Computed values

DFT (PBEsol) gives α-BaZrP2O8 (C2/m) a lowest optical phonon at the zone centre (negative if imaginary) of 22.98 cm⁻¹, a mean electronic relative permittivity of 3.110 and a long-wavelength refractive index (mean over directions) of 1.764.

DFT (PBEsol) predicts that La₆Sb₃Se₂S (#12) (+3% uniaxial strain along [010], other dimensions held) has a lowest optical phonon at the zone centre (negative if imaginary) of 54.36 cm⁻¹.

DFT (PBEsol) predicts that PdLiKCl₆ (#149) (-2.4% biaxial strain in the (11-20) plane, other dimensions held) has a lowest optical phonon at the zone centre (negative if imaginary) of 35.87 cm⁻¹, a mean electronic relative permittivity of 3.779 and a long-wavelength refractive index (mean over directions) of 1.944.

PET-MAD-S 1.6 (machine-learned potential) predicts that Hg₃ZnSe₄ (#38) has a lowest optical phonon at the zone centre (negative if imaginary) of 16.30 cm⁻¹.

r2SCAN meta-GGA predicts that K₂SiP₂ (#72) has a lowest optical phonon at the zone centre (negative if imaginary) of 86.71 cm⁻¹, a mean electronic relative permittivity of 4.998 and a long-wavelength refractive index (mean over directions) of 2.236.

Measurements on BAs (zincblende, F-43m) find a thermal conductivity of 1000 W/(m K) (single crystal, grown by CVT with NH4I). DFT (PBEsol) gives cubic BAs (+3.6% shear strain between [110] and [001]) a lowest optical phonon at the zone centre (negative if imaginary) of 674.8 cm⁻¹, a mean lattice thermal conductivity at 300 K of 1182 W/(m K) and a mean lattice thermal conductivity at 300 K with a single isotope of each element of 1361 W/(m K).

r²SCAN+D3(BJ) predicts that V₂MgBr₆ (#12) (remark: not the ground state) has a lowest optical phonon at the zone centre (negative if imaginary) of 60.04 cm⁻¹.

DFT-LDA predicts that GeSe (R-3m) (+3.6% shear strain between [1-100] and [11-20]) has a lowest optical phonon at the zone centre (negative if imaginary) of 71.81 cm⁻¹.